First-principles data

1. rhombohedral PbSi₃ (R3m), phosphorus on the silicon site (P_Si) (next to 3 Pb and 1 Si), 1 in 21: PBEsol lattice parameter a 4.074 Å, lattice constant c 20.23 Å, mean distance between the dopant and its 4 nearest neighbours 2.534 Å, ΔV/V (per-atom volumes) -0.270 %